DFT results

formula; symmetry; case; method; remark; result
SrPdSn3; I4mm; -; PBEsol; -; density of states within about 0.4 eV of the Fermi level 0.321 states/eV per atom
Ga4PAs2Sb; Amm2; v_Sb^× defect, 32-atom cell, chemical potentials of the pure elements; AM05; doubtful: it includes the strain energy of another functional's geometry; defect formation energy 1.98 eV
Nb2CoAl3(10-10) surface; P63/mmc; 8.9 Å thick film; WC; -; density of states within about 0.2 eV of the Fermi level 0.613 states/eV per atom
AsNbO4; P21; Ge substituting for As, 1 in 4; r2SCAN; -; "net spin moment of the cell 1 μB; largest spin moment on one atom 0.150 μB"
Au3Ag7Al; P3; neutral Au vacancy, 33-atom cell; PBEsol; -; density of states within about 0.4 eV of the Fermi level 0.293 states/eV per atom
BaCaMo2O8; I-4; -; TASK; doubtful; hole mass (harmonic mean over directions) 2.394 m_e
Cs2KI3; -; (11-20) film, about 10 Å thick ({110} on the underlying cubic axes), with Rb for the outermost Cs; HSEsol; -; electron affinity 1.62 eV
LiAgC2(11-20) surface; P-6m2; 5.6 Å thick film; optB88-vdW; doubtful: it includes the strain energy of another functional's geometry; surface energy 0.43 J/m²
Y2MnSi2; C2/m; Si_Mn^× defect, 30-atom cell, chemical potentials of the pure elements; r2SCAN; -; defect formation energy 1.08 eV
HfNb2B4; Immm; Ga substituting for B (9-fold site), 1 in 20; r2SCAN; -; density of states within about 0.4 eV of the Fermi level 0.177 states/eV per atom
RuNi4Al5; P4/mmm; -; r2SCAN+rVV10; -; energy of formation -0.68 eV per atom
Cu2Pt2NiAl5; Amm2; -; r2SCAN; -; "density 8.829 g/cm³; mean distance to the nearest neighbour 2.553 Å; lattice constant a 3.203 Å; lattice constant b 4.077 Å; lattice constant c 20.48 Å; mean distance from Cu to its 8 nearest neighbours 2.590 Å"
CoPd3Ni4; Pm; v_Pd^× defect (next to 7 Ni and 5 Pd), 32-atom cell, chemical potentials of the pure elements; PBEsol; -; defect formation energy 1.58 eV
WAlN2(11-20) surface; P3m1; 7.5 Å thick film; r2SCAN; -; density of states within about 0.2 eV of the Fermi level 0.171 states/eV per atom
In2GaAl3As6; P31m; Ge_Al defect, 1 out of 9; PBEsol; doubtful; "net spin moment of the cell 0.234 μB; largest spin moment on one atom 0.028 μB"
Cs2Au4AsP; Amm2; -; HSE06; -; mean distance from As to its 4 nearest neighbours 2.447 Å